Computed values

Task: estimate the DFT (LDA) result for InZnHf2 (110) in P4/mmm, No. 123 (4.3-Å-thick slab).
Answer: density of states within about 0.2 eV of the Fermi level 1.674 states/eV per atom

Task: estimate the DFT (PBEsol) result for In2Ca in P6_3/mmc, No. 194.
Answer: density of states within about 0.2 eV of the Fermi level 0.170 states/eV per atom

Q: What does DFT (r2SCAN) give for Sn2Al3RhLa3 (10-10) in P-62m, No. 189 (12.9-Å-thick slab)?
A: The density of states within about 0.2 eV of the Fermi level is 0.543 states/eV per atom.

Q: What does DFT (PBEsol) give for MoHf5N6 (10-10) in P-62m, No. 189 (13.8-Å-thick slab)?
A: The density of states within about 0.2 eV of the Fermi level is 0.449 states/eV per atom.

Q: What does DFT (PBEsol) give for CuNi2Ti (110) in P4/mmm, No. 123 (6.4-Å-thick slab)?
A: The density of states within about 0.2 eV of the Fermi level is 0.488 states/eV per atom.

Q: What does rev-vdW-DF2 give for Sn2PtLa2 in C2/m, No. 12?
A: The density of states within about 0.2 eV of the Fermi level is 0.625 states/eV per atom.

Q: What does DFT (r2SCAN) give for Zn5ScMg4 (110) in P4/mmm, No. 123 (6.9-Å-thick slab) (remark: doubtful: the cells may differ in a second way, such as a distortion that only some of them made, so their differences needn't come from the stated change)?
A: The density of states within about 0.2 eV of the Fermi level is 0.526 states/eV per atom.

Q: What does DFT (LDA) give for In5As3Sb2 in C2/m, No. 12?
A: The density of states within about 0.2 eV of the Fermi level is 0.574 states/eV per atom.

Q: What does WC give for Zn3AuIr2 (110) in P4/mmm, No. 123 (8.7-Å-thick slab)?
A: The density of states within about 0.2 eV of the Fermi level is 0.532 states/eV per atom.

Task: estimate the DFT (PBEsol) result for WAs (110) in I4_1md, No. 109 (5.9-Å-thick slab).
Answer: density of states within about 0.2 eV of the Fermi level 0.634 states/eV per atom

Q: What does vdW-DF give for a (001) film of MoNiB2 (about 13 Å thick (on the ordered crystal's own axes), with Co for the outermost Ni)?
A: The density of states within about 0.2 eV of the Fermi level is 0.462 states/eV per atom and the largest spin moment on one atom is 0.008 μB.

Task: estimate the hybrid DFT (HSE06) result for TiZrSi (001) in I4/mmm, No. 139 (7.3-Å-thick slab).
Answer: density of states within about 0.2 eV of the Fermi level 0.724 states/eV per atom

Task: estimate the DFT (LDA) result for a film, in (100) orientation, of Pd3W (~9 Å slab cut parallel to the {0001} planes of the hexagonal parent structure).
Answer: density of states within about 0.2 eV of the Fermi level 0.841 states/eV per atom

Task: estimate the DFT (PBEsol) result for a film, in (001) orientation, of NiAgO2 (thickness t ≈ 7 Å (ordered-cell indices), Cu substitution at the outermost Ag sites).
Answer: density of states within about 0.2 eV of the Fermi level 0.392 states/eV per atom, spin polarisation near the Fermi level 57.88 % and largest spin moment on one atom 0.896 μB

Task: estimate the DFT (PBEsol) result for In3Ni (100) in P4_2/mnm, No. 136 (16.9-Å-thick slab).
Answer: density of states within about 0.2 eV of the Fermi level 0.492 states/eV per atom

Q: What does rev-vdW-DF2 give for Ag2ZrHf (110) in P4mm, No. 99 (12.1-Å-thick slab)?
A: The density of states within about 0.2 eV of the Fermi level is 0.713 states/eV per atom.

Task: estimate the DFT (PBEsol) result for the (10-10) surface of CoPt5 in P-62m (16.4 Å film).
Answer: density of states within about 0.2 eV of the Fermi level 1.547 states/eV per atom, spin polarisation near the Fermi level -25.90 % and largest spin moment on one atom 2.117 μB

Q: What does hybrid DFT (HSE06) give for Au4LaBa (100) in I-4m2, No. 119 (8.4-Å-thick slab)?
A: The density of states within about 0.2 eV of the Fermi level is 0.425 states/eV per atom.

Task: estimate the DFT (PBEsol) result for a (10-10) film of Hf3RhPd2Al3 (about 12 Å thick (on the ordered crystal's own axes), with Ag for the outermost Pd).
Answer: density of states within about 0.2 eV of the Fermi level 0.739 states/eV per atom

Task: estimate the HISS result for the (110) surface of Hf4ZrCo5 in P4/mmm (8.8 Å film).
Answer: density of states within about 0.2 eV of the Fermi level 0.405 states/eV per atom, spin polarisation near the Fermi level 22.68 % and largest spin moment on one atom 1.766 μB

Task: estimate the optPBE-vdW result for Nb3TaO8 (001) in Immm, No. 71 (7.0-Å-thick slab) (remark: doubtful: the cell may not be fully relaxed).
Answer: density of states within about 0.2 eV of the Fermi level 0.620 states/eV per atom

Q: What does DFT (PBEsol) give for Y2CaTe3 in P-3m1, No. 164?
A: The density of states within about 0.2 eV of the Fermi level is 0.386 states/eV per atom, the shear modulus (Hill average) is 24.14 GPa, the Young's modulus (Hill average) is 63.35 GPa, the elastic constant C11 is 86.90 GPa, the elastic constant C12 is 35.88 GPa and the elastic constant C13 is 45.62 GPa.

Task: estimate the HSE12s result for AlMn (110) in Pm-3m, No. 221 (18.5-Å-thick slab).
Answer: density of states within about 0.2 eV of the Fermi level 0.256 states/eV per atom, spin polarisation near the Fermi level -45.57 % and largest spin moment on one atom 4.325 μB

Q: What does PBEsol+SOC give for a film, in (0001) orientation, of CuPt2 (~13 Å thick, outermost Pt replaced by Pd)?
A: The density of states within about 0.2 eV of the Fermi level is 0.919 states/eV per atom.

Q: What does DFT (PBEsol) give for the (100) surface of NaOsO3 in Pnma (10.7 Å film) (remark: doubtful)?
A: The density of states within about 0.2 eV of the Fermi level is 0.335 states/eV per atom.

Q: What does DFT (r2SCAN) give for AlZn2Pd6La3 (10-10) in P-3m1, No. 164 (14.7-Å-thick slab)?
A: The density of states within about 0.2 eV of the Fermi level is 0.531 states/eV per atom.

Task: estimate the hybrid DFT (HSE06) result for CrBaS3 (10-10) in P6_3/mmc, No. 194 (17.1-Å-thick slab).
Answer: density of states within about 0.2 eV of the Fermi level 0.108 states/eV per atom, spin polarisation near the Fermi level 74.25 % and largest spin moment on one atom 2.414 μB

Task: estimate the BEEF-vdW result for 2H-Ag (10-11) (8.8-Å-thick slab).
Answer: density of states within about 0.2 eV of the Fermi level 0.288 states/eV per atom

Q: What does DFT (PBEsol) give for Cu2Ni3 in R-3m, No. 166?
A: The density of states within about 0.2 eV of the Fermi level is 1.130 states/eV per atom, the spin polarisation near the Fermi level is -65.17 % and the largest spin moment on one atom is 0.642 μB.

Q: What does HISS give for the (110) surface of TiRhCoZn in F-43m (10.4 Å film)?
A: The density of states within about 0.2 eV of the Fermi level is 0.287 states/eV per atom.

Q: What does DFT (PBEsol) give for BiSr2F2 (101) in I4/mmm, No. 139 (11.6-Å-thick slab) (remark: doubtful)?
A: The density of states within about 0.2 eV of the Fermi level is 0.115 states/eV per atom.

Q: What does hybrid DFT (HSE06) give for a film, in (010) orientation, of In2ZnPdPt2Hf3 (~13 Å slab cut parallel to {10-10} of the hexagonal parent structure, with Tl occupying the outermost In sites)?
A: The density of states within about 0.2 eV of the Fermi level is 0.480 states/eV per atom.